First-principles data

Task: estimate the HSE06 result for Cu2 Fe1 Ga4 (I4/mmm) (at the lattice parameters of FeCu2Al4) (remark: doubtful: the cells may be in different spin or electronic states, so their differences needn't come from the stated change).
Answer: lowest optical phonon at the zone centre (negative if imaginary) 61.33 cm⁻¹

Q: What does HSE06 give for Ba1 In1 Sr1 (F-43m)?
A: The volume is 48 Å³ per atom.

Q: What does PBEsol give for Ga1 Hf2 O1 (R3m)?
A: The density of states within about 0.2 eV of the Fermi level is 0.815 states/eV per atom and the mean Fermi velocity is 2.338 10⁵ m/s.

Task: estimate the PET-MAD-S 1.6 (machine-learned potential) result for ordered Cd0.375Zn0.625O (P3m1).
Answer: volume 13 Å³ per atom

Task: estimate the PBEsol result for ordered ZnS0.4Se0.4Te0.2 (R3m) (-1.5% (10-10) biaxial strain).
Answer: volume 22 Å³ per atom

Task: estimate the HSE12 result for Y2RuNi (P4/mmm).
Answer: volume 19 Å³ per atom

Q: What does r2SCAN give for La2GaAl2Ge (P-6m2) (-0.5% biaxial strain in the (0001) plane)?
A: The density of states within about 0.2 eV of the Fermi level is 0.403 states/eV per atom, the energy relative to the unstrained cell is 0.704 meV/atom and the mean in-plane stress, positive in tension is -0.903 GPa.

Task: estimate the HSE06 result for Al5N2P3 (Imm2).
Answer: formation energy -0.8 eV per atom

Q: What does PBEsol give for Ir1 Si1 Ta1 (F-43m) (uniaxial strain ε = -4.5% along [111])?
A: The energy relative to the unstrained cell is 33.26 meV/atom and the uniaxial stress, positive in tension is -13.67 GPa.

Task: estimate the r2SCAN result for BaPt2Zn2 (I4/mmm) (at 3 GPa).
Answer: lattice constant a 4.307 Å, lattice constant c 10.92 Å, density 10.79 g/cm³ and mean distance to the nearest neighbour 2.714 Å

Task: estimate the PET-MAD-S 1.6 (machine-learned potential) result for ordered Mg0.4Cd0.4Zn0.2S (Imm2) (remark: without LO-TO splitting).
Answer: highest zone-center phonon frequency 402 cm⁻¹

Task: estimate the optB88-vdW result for fluorite-type AuAl2.
Answer: density of states within about 0.4 eV of the Fermi level 0.337 states/eV per atom

Q: What does EAM (force field) give for Au3 Cu1 Ta4 Zr4 (I4mm) (remark: doubtful: it relaxed to a cell whose proportions differ from the given one's by over 8%)?
A: The bulk modulus is 142 GPa.

Q: What does r²SCAN+D3(BJ)-ATM give for Bi1 Sb3 Se1 Te5 (R3m)?
A: The hole mass (harmonic mean over directions) is 0.137 m_e.

Task: estimate the r2SCAN result for CdAlAsSe (R3m).
Answer: formation energy -0.7 eV per atom

Q: What does SevenNet-l3i5 (machine-learned potential) give for VW2C2 (Immm)?
A: The formation energy is -0.1 eV per atom.